Compound  Theory  Remark  Adsorption energy E_ads (negative = bound) [eV]  Formation energy taking Mo(s), HI(g), H2O(g) and H2(g) as the reference states [eV]
adsorbed MoOI2 on Mo(111)  optB88-vdW//rev-vdW-DF2  the same calculation in rev-vdW-DF2 missed its lab check; a bond is so stretched that an adsorbate may be little more than its pieces  -7.16  -6.50